{"formula": "TiO₂ in the rutile structure", "case": "(100) film strained 25% of the way to the lattice of RuO2, space group Pnnm, the ideal rutile cell's axes", "xc": "DFT-LDA", "remark": "the same calculation in PBEsol on the r2SCAN+rVV10 structure missed its lab check", "optical permittivity along a": 7.57, "optical permittivity along b": 7.54, "optical permittivity along c": 8.89}
{"formula": "the gas-phase reaction Y(OtBu)3 + NH3 → Y(NH2)(OtBu)2 + tBuOH", "xc": "transition-state theory on ωB97M-V//PBE0-D3(BJ)", "remark": "not checked against measurements; the saddle lies below the separated products; the reactants first form a complex; the barrier from the reactants' complex may be much higher", "log10 of the rate per molecule in s⁻¹ under 100 Pa of the co-reactant (200 °C)": -0.7, "log10 of the rate per molecule in s⁻¹ under 100 Pa of the co-reactant (300 °C)": 0.9, "log10 of the rate per molecule in s⁻¹ under 100 Pa of the co-reactant (400 °C)": 2.1}
{"formula": "elementary step Ni(CH₃N(CH₃)CH₂C(CH₃)O)_ad → Ni_ad + CH₃N(CH₃)CH₂C(CH₃)O_ad on silicon-terminated NiSi₂(111)", "xc": "harmonic transition-state theory on RPBE//rev-vdW-DF2", "remark": "the surface itself rearranges; an earlier saddle may be higher", "log10 of the forward rate constant in s⁻¹ (200 °C)": 8.0, "log10 of the forward rate constant in s⁻¹ (300 °C)": 8.9, "log10 of the forward rate constant in s⁻¹ (400 °C)": 9.5, "log10 of the backward rate constant in s⁻¹ (300 °C, per site at unit coverages)": 10.4}
{"formula": "SrPt3Al2", "sg": "P6/mmm", "case": "(10-11) top surface, current along [-12-10], single crystal with fully diffuse surfaces", "xc": "PBEsol + a Boltzmann size-effect model", "remark": "not checked against measurements; its bulk resistivity comes from a calculation that missed its lab check; the lattice has imaginary phonons at 295 K in one or more functionals", "thin-film resistivity at 295 K (5 nm thick) [μΩ cm]": 55.9, "thin-film resistivity at 295 K (10 nm thick) [μΩ cm]": 42.7, "thin-film resistivity at 295 K (20 nm thick) [μΩ cm]": 34.9}
{"formula": "gaseous MoI", "xc": "PBE0-D3(BJ)", "Mo-I distance (centre to ligand) [Å]": 2.633, "intrinsic atomic orbital charge on the central Mo [e]": 0.41, "Bader charge on the central Mo [e]": 0.52}
{"formula": "amorphous In-Ga-Zn oxide (In:Ga:Zn = 1:3:2)", "case": "O atom (bonded to 2 Ga and 1 Zn at 1.86 to 1.98 Å) (the higher in coupling of 2 such), defect-free, quenched sample 4", "xc": "LAK on r²SCAN geometries", "remark": "such values missed their lab check; a learned potential made the glass", "quadrupole coupling C_Q of ¹⁷O [MHz]": 5.89}
{"formula": "aqueous-phase scission of the silicon–oxygen bond in Si(OH)₃-OSi(OH)₃ (a molecular model for SiO₂) by the OH⁻ ion", "case": "no further explicit waters, etchant at 1 mol/L, associative path", "xc": "PBE0-D3(BJ)/SMD//B3LYP-D4", "remark": "this method missed its lab check; with so few waters the separated reactants lie too high, so the etchant seems too reactive", "Gibbs energy of the reactant complex relative to the separated reactants (25 °C) [kJ/mol]": -71.9, "Gibbs energy of the first transition state relative to the separated reactants (Si-O forms and H transfer, 25 °C) [kJ/mol]": -30.9, "Gibbs energy of the intermediate relative to the separated reactants (adduct, 25 °C) [kJ/mol]": -50.6, "Gibbs energy of the second transition state relative to the separated reactants (Si-O breaks, 25 °C) [kJ/mol]": -30.0, "Gibbs energy of the product complex relative to the separated reactants (25 °C) [kJ/mol]": -60.4}
{"formula": "the reaction SiN* → N* + Si* on Ru(0001)", "xc": "rev-vdW-DF2", "remark": "this method missed its lab check", "activation barrier from the adsorbed reactant [eV]": 0.33}
{"formula": "the gas-phase reaction AlBr2I → AlBrI + Br", "xc": "optB88-vdW//PBE0-D3(BJ)", "remark": "not checked against measurements", "reaction enthalpy at 298 K [kJ/mol]": 379.5}
{"formula": "MoOBr4 adsorbed on Mo/Si-terminated tetragonal MoSi2(110)", "xc": "rev-vdW-DF2", "Mo-O bond length within the adsorbate [Å]": 1.84}
{"formula": "amorphous ternary oxide containing indium and zinc in a mole ratio of 5 to 1", "case": "In atom (bonded to 6 O; 2.63 Å from the defect) at interstitial H (charge +1; as a hydroxyl; nearest metals In at 2.4 Å, In at 2.5 Å, In at 2.6 Å, In at 2.8 Å and In at 3.3 Å)", "xc": "LAK on r²SCAN geometries", "remark": "such values missed their lab check, which had only other elements; a learned potential made the glass", "quadrupole coupling C_Q of ¹¹⁵In [MHz]": 294}
{"formula": "gaseous Ru(acac)2⁺", "case": "quartet, cation of: bis(acetylacetonato)ruthenium", "xc": "ωB97X-D3(BJ)", "Hirshfeld charge on the Ru atom [e]": 0.72, "Hirshfeld charge on each acetylacetonato ligand [e]": 0.14, "Hirshfeld spin population on the Ru atom": 2.42, "Hirshfeld spin population on each acetylacetonato ligand": 0.29}
{"formula": "amorphous mixed oxide of indium, gallium and zinc in the atomic proportions 2:2:1", "case": "In atom (with a share of the trapped electrons; neighbours O at 2.13, 2.15, 2.16 and 2.44 Å; nearest metal Ga at 2.69 Å; 3.5 Å from the defect) at interstitial H (charge -1; as a hydroxyl; nearest metals Zn at 2.5 Å, In at 2.6 Å, In at 2.6 Å, Zn at 2.9 Å and Ga at 3.0 Å)", "xc": "LAK on r²SCAN geometries", "remark": "such values missed their lab check, which had only other elements; a learned potential made the glass; metals trap two of the electrons, and in HSE06 such forms are almost never as stable as charge +1; includes a lasting rearrangement of the glass; the sign means little, as η is near 1", "quadrupole coupling C_Q of ¹¹⁵In [MHz]": 210, "field-gradient asymmetry η": 0.96}
{"formula": "low-density non-crystalline InGaZnO₄ (mass density 5.24 g/cm³)", "case": "O atom (neighbours Ga at 1.93 Å (which has 4 O), Zn at 1.97 Å (4 O), Zn at 2.01 Å (4 O), In at 2.33 Å (4 O); 3.27 Å from the defect) at an O vacancy holding one H (charge 0; as H on metal; the missing O was bonded to 1 In, 1 Ga and 1 Zn; nearest metals Ga at 1.9 Å, Zn at 2.3 Å, In at 2.3 Å, Zn at 2.7 Å and In at 3.2 Å)", "xc": "LAK on r²SCAN geometries", "remark": "a learned potential made the glass; it may ionize in a larger cell; this form is never the stable one in HSE06", "net s spin on the atom (in its PAW sphere) [electrons]": 0.013, "net p spin on the atom (in its PAW sphere) [electrons]": 0.067}
{"formula": "amorphous mixed oxide of indium, gallium and zinc in the atomic proportions 4:1:1", "case": "In atom (bonded to 6 O; 3.64 Å from the defect) at an O vacancy holding two H (charge +2; as one H on metal and a hydroxyl; the missing O was bonded to 3 In and 1 Zn; nearest metals Zn at 1.9 Å, In at 2.1 Å, In at 2.2 Å, In at 2.4 Å and In at 3.6 Å)", "xc": "HSE06 on r²SCAN geometries", "remark": "such values missed their lab check, which had only other elements; a learned potential made the glass", "quadrupole coupling C_Q of ¹¹⁵In [MHz]": 102}
{"formula": "amorphous SiO2 with 4.1 OH per nm²", "case": "reaction O-H* + HfCp2Me2 → O-Hf(C5H5)2Me* + CH4 (HfCp2Me2 = bis(cyclopentadienyl)dimethylhafnium), 1.45 nm² cell, gas at 10 Pa", "xc": "transition-state theory on r²SCAN+rVV10", "remark": "not checked against measurements; one patch of a glass that a learned potential made; the slab has a lower form", "Arrhenius activation energy of desorption of the gaseous product (250 °C) [eV]": 0.05, "log10 of the prefactor of desorption of the gaseous product in s⁻¹ (250 °C)": 12.6, "log10 of the rate constant of desorption of the gaseous product in s⁻¹ (250 °C)": 12.1}